We ran rev-vdW-DF2 on an ordered monolayer of the alcohol C10H5F17O (R-OH → RO* + H*, R = 1H,1H,2H,2H-perfluorodecyl, H* on a surface anion) on adsorbate-free monoclinic ZrO2(001) surface (Γ = 1.86 molecules nm⁻², 1/cell) (remark: this kind of calculation missed its lab check; such changes were mostly too negative; the surface may rebuild to a lower form; the reference surface relaxed to a lower form) and found that its Φ_coated − Φ_uncoated (step in E_vac at zero band bending) is -0.75 eV.
When an ordered monolayer of the phosphonic acid C6H7O3P (R-PO(OH)2 → RPO3* + H2, R = phenyl) on pristine Ir(111) (Γ = 5.24 molecules nm⁻², 2/cell) is calculated with BEEF-vdW on rev-vdW-DF2 geometries (remark: this kind of calculation missed its lab check; such changes were mostly too negative), the WF shift vs. uncoated substrate is -1.98 eV.
When an ordered monolayer of the thiol C6H5F9S (R-SH → RS* + ½ H2, R = 1H,1H,2H,2H-perfluorohexyl) on bare Ru(0001) (2.27 molecules per nm², 1 per cell) is calculated with BEEF-vdW on rev-vdW-DF2 geometries (remark: this kind of calculation missed its lab check; such changes were mostly too negative), the WF shift vs. uncoated substrate is -0.96 eV.
When an ordered monolayer of the alkene C14H28 (Si-H* + R-CH=CH2 → Si-CH2CH2R*, R = dodecyl) on Si(110), with one H on each top Si atom (4.79 molecules per nm², 2 per cell) is calculated with rev-vdW-DF2 (remark: this kind of calculation missed its lab check; such changes were mostly too negative), the Φ_coated − Φ_uncoated (step in E_vac at zero band bending) is -0.72 eV.
When an ordered monolayer of the carboxylic acid C5H10O2 (R-COOH → RCOO* + ½ H2, R = butyl) on unfunctionalized NiAl(110) (Γ = 4.33 molecules nm⁻², 1/cell) is calculated with optB88-vdW on rev-vdW-DF2 geometries (remark: this kind of calculation missed its lab check; such changes were mostly too negative; noisy by about 0.05 eV), the WF shift vs. uncoated substrate is -1.84 eV.
When an ordered monolayer of the sulfonic acid C10H5F17O3S (R-SO3H → RSO3* + ½ H2, R = 1H,1H,2H,2H-perfluorodecyl) on bare Cu(100) (2.63 molecules per nm², 1 per cell) is calculated with rev-vdW-DF2 (remark: this kind of calculation missed its lab check; such changes were mostly too negative), the WF shift vs. uncoated substrate is 0.09 eV.
We ran BEEF-vdW on rev-vdW-DF2 geometries on an ordered monolayer of the thiol C11H25NS (R-SH → RS* + H*, R = 11-aminoundecyl, H* on a surface anion) on bare rutile TiO2(110) (2.61 molecules per nm², 1 per cell) (remark: this kind of calculation missed its lab check; sensitive to the slab's thickness; such changes were mostly too negative) and found that its Φ_coated − Φ_uncoated (step in E_vac at zero band bending) is -1.34 eV.
When an ordered monolayer of the phosphonic acid C12H11O3P (R-PO(OH)2 → RPO3H* + H*, R = biphenyl-4-yl, H* on a surface anion) on rutile SnO2, clean (110) surface (Γ = 3.11 molecules nm⁻², 2/cell) is calculated with rev-vdW-DF2 (remark: this kind of calculation missed its lab check; sensitive to the slab's thickness; such changes were mostly too negative; a proton has passed between the heads, so the equation gives their average form), the Φ_coated − Φ_uncoated (step in E_vac at zero band bending) is -1.85 eV.